Computed values

According to PET-OMAD-S (machine-learned potential), CaCu<sub>2</sub>As<sub>2</sub> (calcium copper arsenide) (P-3m1) has a formation energy from the elements of -0.43 eV per atom.